First-principles data

According to RPA@PBEsol, TaMnNi2 [I4/mmm] (remark: doubtful: it includes the strain energy of another functional's geometry) has an enthalpy of formation of -0.19 eV/atom.
According to PET-OMAD-S (machine-learned potential), NbVMo2B4 [Amm2, #38] has an enthalpy of formation of -0.72 eV/atom.
At the PBEsol level, Re2AlGaSi2 [P4mm, #99] (1/1 superlattice) shows an enthalpy of formation of -0.44 eV/atom.
According to PET-OMAD-S (machine-learned potential), Hf2Ru [P4/mmm, #123] has an enthalpy of formation of -0.48 eV/atom.
According to r2SCAN, BaNiSn [C2/m, #12] has an enthalpy of formation of -0.50 eV/atom.
At the r2SCAN level, FeCo2Ni2 [P4/m, #83] (1/1 superlattice) (remark: doubtful: it includes the strain energy of another functional's geometry) shows an enthalpy of formation of -0.04 eV/atom.
At the PBEsol level, ordered ZrIn0.5Al0.5 [Cmmm, #65] shows an enthalpy of formation of -0.40 eV/atom.
According to SevenNet-0 (machine-learned potential), LiIr2Si [Fm-3m, #225] has an enthalpy of formation of -0.67 eV/atom.
In experiments on NaNbO3 (Pbcm), the formation enthalpy is -1315.9 kJ/mol, or -2.7277 eV/atom (298 K). According to BEEF-vdW, cubic sodium niobate (remark: doubtful: it includes the strain energy of another functional's geometry) has an enthalpy of formation of -2.53 eV/atom.
At the RPA@r2SCAN level, B2SbP [Pmc21, #26] shows an enthalpy of formation of -0.03 eV/atom.
According to PET-MAD-S 1.6 (machine-learned potential), ordered RuSi0.5Ge0.5 [P-3m1, #164] (3/3 superlattice) has an enthalpy of formation of -0.44 eV/atom.
At the HSE06 level, YHf2C3 [P-3m1, #164] (remark: doubtful: it includes the strain energy of another functional's geometry) shows an enthalpy of formation of -0.71 eV/atom.
According to PET-MAD-S 1.6 (machine-learned potential), ordered Mg0.5Cd0.5At2 [P2221, #17] (2/2 superlattice) (remark: doubtful: it relaxed to a cell whose proportions differ from the given one's by over 8%) has an enthalpy of formation of -0.89 eV/atom.
At the RPA@PBEsol level, NbMnNi2 [I4/mmm, #139] (remark: doubtful: it includes the strain energy of another functional's geometry) shows an enthalpy of formation of -0.15 eV/atom.
At the PET-OMat-S (machine-learned potential) level, Zn4S2TeSe [I-4] (1 + 1 superlattice) shows an enthalpy of formation of -0.68 eV/atom.
At the PET-MAD-S 1.6+D3(BJ) (machine-learned potential) level, KRbCu2C4 [P4/mmm, #123] (1/1 superlattice) shows an enthalpy of formation of 0.24 eV/atom.
According to SG4, MgGeSbAs [I212121] (1 + 1 superlattice) has an enthalpy of formation of -0.07 eV/atom.
According to SCAN, CaZnP [C2/m, #12] has an enthalpy of formation of -0.88 eV/atom.
At the optB86b-vdW level, Ta3Ru [Cmcm, #63] (remark: doubtful: it includes the strain energy of another functional's geometry) shows an enthalpy of formation of -0.23 eV/atom.
At the r2SCAN level, V2CoNiSi2 [P-6m2, #187] (1/1 superlattice) shows an enthalpy of formation of -0.47 eV/atom.
According to PBEsol, Rh8CuNi [P4/mmm, #123] (1/1 superlattice) has an enthalpy of formation of 0.04 eV/atom.
At the N12 level, LaRuAl3 [Pm-3m, #221] shows an enthalpy of formation of -0.57 eV/atom.
At the PET-OMat-S (machine-learned potential) level, PdAuIn3 [P2/m, #10] (1/1 superlattice) shows an enthalpy of formation of -0.31 eV/atom.
According to MS-PBEl, Y6AsPTe4 [P2/m, #10] (1/1 superlattice) (remark: doubtful: it includes the strain energy of another functional's geometry) has an enthalpy of formation of -1.52 eV/atom.